At the RPBE + a Boltzmann size-effect model level, breithauptite (NiSb) (space group P63/mmc) (averaged over orientations, single crystal with fully diffuse surfaces) (remark: not checked against measurements; its bulk resistivity comes from a calculation that missed its lab check) shows a thin-film resistivity at 295 K (5 nm thick) of 20.5 μΩ cm, a thin-film resistivity at 295 K (10 nm thick) of 15.8 μΩ cm, a thin-film resistivity at 295 K (20 nm thick) of 13.2 μΩ cm and a thin-film resistivity at 295 K (50 nm thick) of 11.8 μΩ cm.